1. Rh₃CrSr₈O₁₆ (I4̄2m, no. 121): r²SCAN average volume of strontium atoms by Bader partitioning 16.1 Å³, average volume of chromium atoms by Bader partitioning 6.7 Å³, average volume of rhodium atoms by Bader partitioning 10.4 Å³, average volume of oxygen atoms by Bader partitioning 13.1 Å³
2. FeLaBa₂O₆ (Fm3̄m, no. 225): r²SCAN+U average volume of barium atoms by Bader partitioning 22.9 Å³, average volume of lanthanum atoms by Bader partitioning 16.8 Å³, average volume of iron atoms by Bader partitioning 6.3 Å³, average volume of oxygen atoms by Bader partitioning 13.3 Å³
3. PtCaTl₂O₆ (P2₁/c, no. 14): r²SCAN average volume of thallium atoms by Bader partitioning 16.7 Å³, average volume of calcium atoms by Bader partitioning 11.3 Å³, average volume of platinum atoms by Bader partitioning 11.9 Å³, average volume of oxygen atoms by Bader partitioning 12.2 Å³
4. SnInTe₃ (C2/m, no. 12): r²SCAN+rVV10 average volume of indium atoms by Bader partitioning 20.8 Å³, average volume of tin atoms by Bader partitioning 22.7 Å³, average volume of tellurium atoms by Bader partitioning 39.8 Å³
5. Rb₂Po (Fm3̄m, no. 225): r²SCAN+rVV10 average volume of rubidium atoms by Bader partitioning 34.2 Å³, average volume of polonium atoms by Bader partitioning 76.3 Å³
6. Al₃W₄V₂C₃ (C2/c, no. 15): r²SCAN average volume of vanadium atoms by Bader partitioning 9.8 Å³, average volume of tungsten atoms by Bader partitioning 17.4 Å³, average volume of aluminum atoms by Bader partitioning 11.9 Å³, average volume of carbon atoms by Bader partitioning 9.3 Å³
7. MnNbAs₂ (Pnma, no. 62): r²SCAN average volume of niobium atoms by Bader partitioning 14.3 Å³, average volume of manganese atoms by Bader partitioning 11.7 Å³, average volume of arsenic atoms by Bader partitioning 20.3 Å³
8. Mn₂CrTi (P4/mmm, no. 123): r²SCAN average volume of titanium atoms by Bader partitioning 11.4 Å³, average volume of chromium atoms by Bader partitioning 13.5 Å³, average volume of manganese atoms by Bader partitioning 16.1 Å³
9. BeKP (Pnma, no. 62): r²SCAN average volume of potassium atoms by Bader partitioning 22.1 Å³, average volume of beryllium atoms by Bader partitioning 2.7 Å³, average volume of phosphorus atoms by Bader partitioning 43.1 Å³
10. Mg2In2Sn (C2/c): r²SCAN average volume of magnesium atoms by Bader partitioning 7.6 Å³, average volume of indium atoms by Bader partitioning 35.0 Å³, average volume of tin atoms by Bader partitioning 41.9 Å³
11. Al₇Ag₂LaCa₂ (R3̄m, no. 166): r²SCAN average volume of calcium atoms by Bader partitioning 14.4 Å³, average volume of lanthanum atoms by Bader partitioning 23.2 Å³, average volume of silver atoms by Bader partitioning 24.0 Å³, average volume of aluminum atoms by Bader partitioning 20.8 Å³
12. CeNa₂F₆ (P321, no. 150): r²SCAN average volume of sodium atoms by Bader partitioning 8.2 Å³, average volume of cerium atoms by Bader partitioning 14.1 Å³, average volume of fluorine atoms by Bader partitioning 13.6 Å³
13. SnAgNd (P6₃mc, no. 186): r²SCAN average volume of neodymium atoms by Bader partitioning 21.6 Å³, average volume of silver atoms by Bader partitioning 24.2 Å³, average volume of tin atoms by Bader partitioning 30.3 Å³
14. CuAuGe (P4/nmm): r²SCAN average volume of copper atoms by Bader partitioning 11.3 Å³, average volume of gold atoms by Bader partitioning 20.8 Å³, average volume of germanium atoms by Bader partitioning 15.7 Å³
15. Cs₃O₄ (Fdd2, no. 43): r²SCAN+rVV10 average volume of cesium atoms by Bader partitioning 33.9 Å³, average volume of oxygen atoms by Bader partitioning 15.5 Å³
16. RuCoLa₄ (P2₁/c, no. 14): r²SCAN average volume of lanthanum atoms by Bader partitioning 30.7 Å³, average volume of cobalt atoms by Bader partitioning 28.8 Å³, average volume of ruthenium atoms by Bader partitioning 34.9 Å³
17. Rh₄Si₃Sb (Pm, no. 6): r²SCAN average volume of rhodium atoms by Bader partitioning 17.1 Å³, average volume of silicon atoms by Bader partitioning 11.7 Å³, average volume of antimony atoms by Bader partitioning 17.4 Å³
18. Li2PbHgF8 (C2/m): r²SCAN average volume of lithium atoms by Bader partitioning 3.3 Å³, average volume of lead atoms by Bader partitioning 12.9 Å³, average volume of mercury atoms by Bader partitioning 18.8 Å³, average volume of fluorine atoms by Bader partitioning 15.0 Å³
19. C26H14Cl2N2O4 (P-1): r²SCAN+rVV10 average volume of carbon atoms by Bader partitioning 10.0 Å³, average volume of hydrogen atoms by Bader partitioning 5.7 Å³, average volume of oxygen atoms by Bader partitioning 17.8 Å³, average volume of nitrogen atoms by Bader partitioning 13.5 Å³, average volume of chlorine atoms by Bader partitioning 26.4 Å³
20. Ca3Nb4O12F2 (R-3m): r²SCAN average volume of calcium atoms by Bader partitioning 12.2 Å³, average volume of niobium atoms by Bader partitioning 8.8 Å³, average volume of oxygen atoms by Bader partitioning 14.6 Å³, average volume of fluorine atoms by Bader partitioning 16.6 Å³
21. sodium manganese dioxide (Pmmn, no. 59): r²SCAN+U average volume of sodium atoms by Bader partitioning 7.6 Å³, average volume of manganese atoms by Bader partitioning 8.3 Å³, average volume of oxygen atoms by Bader partitioning 13.6 Å³
22. W₂VTi (F4̄3m, no. 216): r²SCAN average volume of titanium atoms by Bader partitioning 10.0 Å³, average volume of vanadium atoms by Bader partitioning 11.5 Å³, average volume of tungsten atoms by Bader partitioning 20.2 Å³
23. Fe₆CN (R3̄, no. 148): r²SCAN average volume of iron atoms by Bader partitioning 10.7 Å³, average volume of carbon atoms by Bader partitioning 8.8 Å³, average volume of nitrogen atoms by Bader partitioning 8.6 Å³
24. NiP₃O₉ (Pbcm, no. 57): r²SCAN+U average volume of nickel atoms by Bader partitioning 7.4 Å³, average volume of phosphorus atoms by Bader partitioning 2.9 Å³, average volume of oxygen atoms by Bader partitioning 15.9 Å³